r²SCAN+rVV10 run on short-circuited TiN(111)/Al0.67Sc0.33N(0001)/TiN(111) capacitor with a wurtzite film and Ti-terminated electrodes, 8 cation planes thick, ordered alloy with zigzag chains of the rarer cation, rock-salt TiN strained to fit the film, abrupt single-domain model, with 1/3 H added for each outermost cation at its top interface, polarized away from the top interface, at the interface that the polarization points away from (remark: not checked against measurements; the electrode is strained by up to 5.6%) finished: H(film)–Ti(electrode) contacts per unit interface area = 10.9 per nm², smallest interatomic separation between film-side H and electrode-side Ti = 1.74 Å, average contact length d_avg from hydrogen in the film to titanium in the electrode = 1.81 Å, N(film)–Ti(electrode) contacts per unit interface area = 25.3 per nm², smallest interatomic separation between film-side N and electrode-side Ti = 2.25 Å, average contact length d_avg from nitrogen in the film to titanium in the electrode = 2.35 Å